Simulation summary

Task: estimate the rev-vdW-DF2 result for the reaction AlH(CH3)2* → AlH(CH3)* + CH3* on Al/Sc-terminated Al3Sc(111) precovered with 2.5 Me-amd per nm² (2.03 nm² cell, Me-amd: N,N'-dimethylacetamidinate) (remark: this method missed its lab check on clean surfaces' barriers; the barrier may be too high, as the path starts above the reactants' lowest state; the surface itself rearranges; the layer rearranges into a higher form than its reference, and a lower one may exist; the clean surface's cell may differ in width).
Answer: transition-state energy relative to that on the clean surface, both referenced to the gas phase 0.36 eV

Q: What does harmonic transition-state theory on RPBE//rev-vdW-DF2 give for the reaction N2H4* → 2 NH2* on Ru(10-15) precovered with 5.9 C2H5 per nm² (1.35 nm² cell) (remark: the layer has a lower arrangement that the search missed; the layer rearranges into a higher form than its reference, and a lower one may exist; the search may have missed a lower arrangement of the layer; any barrier to entering the layer is left out)?
A: The log10 of the reactive sticking probability at 300 °C, assuming no blocking by the layer is -12.2.

Q: What does r2SCAN give for the H(i)-H(i) complex in rhombohedral perovskite LaAlO3 (charge 0, Ci symmetry, local vibrational mode: the 3rd highest of 5, mainly a rattling of the whole H2 molecule)?
A: The ν_harm is 1386 cm⁻¹ and the ω_harm (H → D at both defect H sites) is 987 cm⁻¹.

Q: What does CCSD(T)//ωB97X-D3(BJ) give for gaseous Si(CH2tBu)Cl3 (name: trichloro(neopentyl)silane)?
A: The EA_ad is 0.25 eV.

Q: What does r2SCAN+rVV10 give for a vacancy of O at the 180° domain wall on (100) in polar orthorhombic (Pca21) HfO2 (with the tetragonal pattern kept and the polar layers in register, charge +1, defect at (0.25, 0.75, 0.25) of the non-polar parent's cell, 3-fold O site, one defect per 51 Å² of wall) (remark: not checked against measurements; the wall slides freely from some places; the fixed cell favours places midway through a step; uncorrected for its images' field, which can attract the wall)?
A: The defect–domain-wall binding energy (positive = attractive) is 0.254 eV.

Q: What does rev-vdW-DF2 give for Al(C2H5)2F at Al-terminated ZrAl3(110) (D0₂₃ phase) (remark: some starts fell apart, so it may be short-lived)?
A: The ΔZPVE on adsorption is 0 eV, the net QTAIM charge on the adsorbate is -1.13 e, the adsorption-induced work function change at a coverage of one adsorbate per 1.47 nm² is -0.17 eV and the largest harmonic frequency of the adsorbed species is 2995 cm⁻¹.

Q: What does HSE06 (relaxed in HSE06) + transition-state theory with r2SCAN prefactors give for interstitial H in amorphous Ga-Zn oxide (Ga:Zn = 1:5) (150-atom sample no. 5) (remark: a learned potential made the glass; the activation energy is too high, to judge by measurements)?
A: The log10 D_eff [cm²/s] (T = 100 °C, EF = CBM, trapping at q = -1) is -17.8.

Task: estimate the RPBE//rev-vdW-DF2 result for the reaction SiCl3I* → SiCl3* + I* on Co/Si-terminated CoSi2(110) (remark: the reactant is unbound in this method, so this means little).
Answer: activation barrier relative to the adsorbed reactant 0.60 eV

Q: What does r2SCAN + T-matrix give for I(C) in 3C-SiC (charge +1) (remark: not checked against measurements; the defect's scattering is probably a little low; a charged defect's resonance can depend on the cell's size)?
A: The ν_res, lowest resonant scattering frequency of phonons, sharp or broad, from phase shifts is 3.2 THz.

Q: What does r2SCAN ΔSCF give for the K(Sn)-F(O) complex in romarchite (SnO) (charge 0, atom: O with 3 Sn at 2.13 to 2.15 Å and 1 K at 2.59 Å, 2.6 Å from the defect) (remark: such values missed their lab check)?
A: The O 1s BE shift vs. pristine crystal is -0.38 eV, the O 1s BE shift due to initial-state effects, relative to the perfect lattice is -0.53 eV and the core-hole screening component of the oxygen 1s XPS chemical shift vs. the defect-free crystal is 0.15 eV.

Task: estimate the r2SCAN result for As(Al) in wurtzite AlN in P6_3mc (net spin 1 μB at charge -3 and 0 μB at charge -4) (remark: one charge is never the lowest (negative U); an unsure charge correction; one charge would lose its carrier to a band; such values missed their lab check).
Answer: Franck–Condon shift dFC in charge state -3, from the geometry of charge state -4 0.80 eV, Huang-Rhys parameter for charge state -3, from the relaxed geometry of charge state -4 16, ħω_eff, charge state q = -3, along the -3/-4 configuration coordinate 43 meV, Franck–Condon shift dFC in charge state -4, from the geometry of charge state -3 0.90 eV, Huang-Rhys parameter for charge state -4, from the relaxed geometry of charge state -3 17 and ħω_eff, charge state q = -4, along the -3/-4 configuration coordinate 45 meV

Q: What does ωB97M-V//ωB97X-D3(BJ) give for the gas-phase dissociation TeCl(NHtBu)⁺ → TeCl + NHtBu⁺ (rearranged) (remark: not checked against measurements; the ion is at best metastable)?
A: The ΔE_diss(0 K) is -0.70 eV.

Task: estimate the harmonic transition-state theory on rev-vdW-DF2 result for the surface reaction CH2N(ads) → HCN(ads) + H(ads) on ScSi(010) with mixed Sc/Si termination (c < a < b) (remark: this method missed its lab check on barriers).
Answer: log10 k_fwd (s⁻¹) at 200 °C 5.9, log10 k_fwd (s⁻¹) at 300 °C 7.1, log10 k_fwd (s⁻¹) at 400 °C 7.9 and log10 of the reverse rate constant in s⁻¹ at 300 °C, per site at unit coverages 7.8

Task: estimate the DD-PBE0 on HSE06 geometries result for Ta(Al) in sapphire (Al2O3) (charge +1, spin 1/2, about C1 symmetry, nucleus: Al with 6 O at 1.84 to 1.99 Å, 3.54 Å from the atom with the most spin).
Answer: quadrupole coupling constant CQ(²⁷Al) -3.50 MHz and spin density integrated over the atom's Voronoi cell 0.006 electrons

Q: What does TASK on r2SCAN geometries give for InGaZnO4 (R3m) with [Ge_Zn] = 4.9×10²⁰ cm⁻³ (4% of all Zn sites) (crystal with Ga and Zn in separate layers, periodic array of neutral dopants, at the undoped r2SCAN lattice, no spin-orbit coupling) (remark: not checked against measurements)?
A: The electron Fermi energy referenced to the conduction band edge is 1.057 eV.

Q: What does r2SCAN+rVV10//rev-vdW-DF2 give for WBr5 on the Si-terminated tetragonal WSi2(112) surface at an initial I coverage of 5.6 atoms/nm² (1.24 nm² cell) (remark: the same calculation in rev-vdW-DF2 missed its lab check on clean surfaces; the surface itself rearranges; the layer has a lower arrangement that the search missed; may include a further rebuilding of the surface)?
A: The adsorption energy (negative values indicate binding) is -0.64 eV.